First-principles data

hexagonal Al₂Nb₃HfC₂(101̄1) surface in P6₃/mmc, No. 194; r2SCAN; γ_surf: 2.41 J m⁻²
calcite-type GaBO3 in R-3c; HSE06; calculated minimum direct band gap: 6.24 eV; calculated band gap including spin-orbit coupling: 6.24 eV; ρ: 4.98 g/cc; energy relative to competing phases: -8 meV/atom
monoclinic HgCu₂GeSeS₃ in Cm, No. 8; HSE06; calculated minimum direct band gap: 1.02 eV; calculated band gap including spin-orbit coupling: 1.01 eV; ρ: 5.70 g/cc; energy relative to competing phases: 12 meV/atom
triclinic Pt₆Ni₅ in P1, No. 1; r2SCAN; average volume per atom: 13.5 Å^3/atom
trigonal Ba₇GeTa₁₆O₄₈ in P31m, No. 157; PBEsol; ρ: 7.04 g/cc; energy relative to competing phases: 28 meV/atom
Ba2BiTaO6 in C2/m, (20-1) surface; r2SCAN; γ_surf: 0.71 J m⁻²
LuMn2Ga2C in P4/mmm; r2SCAN; elongation of the equilibrium crystal habit: 1; particle flatness (Wulff model): 1.2; energy of formation for a particle 5 nanometres in size: -0.179 eV atom⁻¹; particle sphericity from the Wulff construction: 0.95
tetragonal VNb₂O₆ in P4₂/mnm, No. 136; r2SCAN; largest atom-resolved magnetic moment: 1.89 Bohr magnetons; magnetization: 0.00 T; min(E_non-FM) − E_FM: -16 meV per magnetic atom